Calculated properties

EV93 gives Ir_Ga in alpha-gallium oxide in No. 167 (1 out of 16) a calculated largest spacing between adjacent energy levels near the Fermi level of 1.835 eV and a calculated HOMO-LUMO energy gap ΔE_HL of 1.252 eV. Experiment gives undoped Ga2O3 (α, corundum, R-3c) a band gap of 5.1 eV.